Computed values

Compound  Space group  Case  Method  Calculated direct band gap [eV]
Zn$_{3}$Cd$_{2}$MgTe$_{6}$  P3m1  -  GW (G0W0 from r2SCAN)  2.062
Al$_{2}$Cd$_{2}$Se$_{3}$Te$_{2}$  P-3m1  at the lattice parameters of Mg$_{2}$Al$_{2}$Se$_{3}$Te$_{2}$  PBEsol+D3(BJ)  0.855